{"formula": "Bi2HgO2S2", "sg": "C2/m", "xc": "r2SCAN+D4", "magnetization M [μ_B/atom]": 0.00}
{"formula": "AuIn2", "sg": "P21/m", "xc": "r2SCAN meta-GGA", "magnetization M [μ_B/atom]": 0.00}
{"formula": "ScAgSn", "sg": "P63mc", "xc": "r2SCAN meta-GGA", "bulk modulus B_0 [GPa]": 84}
{"formula": "CrO6ScV2", "sg": "Ibca", "xc": "r2SCAN+U", "calculated density [g/cm³]": 4.60, "decomposition energy (negative if stable) [meV/atom]": 13}
{"formula": "BrFYb", "sg": "P4/nmm", "xc": "PBE0", "computed band gap E_g [eV]": 3.59}
{"formula": "CaCl4N2Ti2", "sg": "C2/m", "xc": "HSE06 hybrid DFT", "computed minimum vertical gap between the valence and conduction bands [eV]": 3.27}
{"formula": "RuSbO4", "sg": "I41md", "xc": "r2SCAN meta-GGA", "magnetization M [μ_B/atom]": 0.00}
{"formula": "B2LiNi3", "sg": "Cccm", "xc": "DFT (PBE)", "V/N [Å³/atom]": 9.8}
{"formula": "CuNi(TeO3)2", "sg": "P21/c", "xc": "HSE06 hybrid DFT", "computed minimum vertical gap between the valence and conduction bands [eV]": 2.99}
{"formula": "AsBaGe2Ir", "sg": "I4mm", "xc": "r2SCAN meta-GGA", "computed band gap E_g [eV]": 0.00}
{"formula": "iridium diphosphide (IrP2)", "sg": "P2_1/c", "xc": "r2SCAN+rVV10", "V/N [Å³/atom]": 15.2}
{"formula": "Pb2OsI6", "sg": "P21/c", "xc": "r2SCAN+rVV10", "calculated density [g/cm³]": 7.38, "decomposition energy (negative if stable) [meV/atom]": 151, "cohesion energy [eV per atom]": 2.95}
{"formula": "CuLi5O4", "sg": "C2/m", "xc": "r2SCAN meta-GGA", "V/N [Å³/atom]": 9.4}
{"formula": "SmSI-type hafnium nitride chloride", "xc": "r2SCAN+D4", "ΔH_f [eV per atom]": -2.19}
{"formula": "F8LaTa", "sg": "Cccm", "xc": "HSE06 hybrid DFT", "computed band gap E_g [eV]": 7.26}
{"formula": "GeP2", "sg": "P-421m", "xc": "r2SCAN meta-GGA", "calculated density [g/cm³]": 3.43, "cohesion energy [eV per atom]": 3.56}